Computed values

crystal, space group, case, theory, remark, result
SnCsICl2, P4/mmm, -, PET-MAD-S 1.6 (machine-learned potential), -, formation energy per atom -1.49 eV per atom
lanthanum yttriate (LaYO3), P3m1, "(1,1) superlattice", GGA-PBEsol, -, volume 14.6 A^3/atom
PtK2SeS, Pmmm, "(1,1) superlattice", DFT-LDA, -, average nearest-neighbor distance around Se (CN = 2) 2.442 Å
BiSbSeTe2, -, "sheet, two layers, parallel, Te over Se", PBE+D3, doubtful, EA 4.43 eV
SnPbCSi, Pm, 4 + 4 superlattice, PET-OMAD-S (machine-learned potential), -, formation energy per atom 0.87 eV per atom
InZnSiN3, Cc, -, r2SCAN+D4, -, hole eff. mass (directional harmonic avg.) 0.812 m0
Cu2ScGaO4, P-3m1, 1 + 1 superlattice, optB88-vdW, -, CBM effective mass 0.48 m0
ZrHf3C2N2, Pm, -, GGA-PBEsol, -, calculated energy gap 0.00 eV
AlCuNi, P3m1, -, PW91, -, density of electronic states g(E) within roughly 0.4 eV on either side of the Fermi level 0.601 states/eV per atom
InSc2N3, Immm, -, DFT-LDA, doubtful, hole eff. mass (directional harmonic avg.) 0.567 m0
ordered TaSe1.75S0.25, Cm, -, DFT-LDA, doubtful: it includes the strain energy of another functional's geometry, formation energy per atom -0.87 eV per atom
Ni3Co3RuFe, P-4m2, "(1,1) superlattice", GGA-PBE, -, net spin moment 1.28 μB per atom
manganese disulphide (MnS2), -, "two-dimensional crystal, 2L, parallel, top-layer S over bottom-layer Mn", PBE+D3(BJ), -, lattice constant a 3.283 Å; average nearest-neighbour interatomic distance 2.320 Å; thickness excluding van der Waals radii 8.394 Å; vertical separation of the two layer centers 5.715 Å
GaS, -, "sheet, two layers, turned 180°, S over S", PET-MAD-S 1.6+D3(BJ) (machine-learned potential), -, interlayer binding energy E_b of the two sheets 0.171 J m⁻²
LiAu3, P63/mmc, -, GGA-PBEsol, -, formation energy per atom -0.35 eV per atom
PdNiGeSi, Pm, "(2,2) superlattice", r²SCAN, -, density of electronic states g(E) within roughly 0.4 eV on either side of the Fermi level 0.293 states/eV per atom